When BaLa2HfO6 in R3 is calculated with r2SCAN, the static dielectric constant is 19.3.